Calculated properties

Formula & Space group & Functional & Calculated least direct gap [eV] & Calculated band gap with spin-orbit coupling [eV] \\
\hline
Sr3GaAlP4 & C2 & HSE06 & 1.92 & 1.92 \\
orthorhombic SrGeSe₂ & Pmc2₁ & HSE06 & 1.21 & 1.09 \\